Task: estimate the DFT (LDA) result for a neutral Ge vacancy defect in ordered Ge0.125Si0.875 (R3) (in the silicon-rich limit, using a cell of 32 atoms) (remark: doubtful: it includes the strain energy of another functional's geometry).
Answer: formation energy 3.19 eV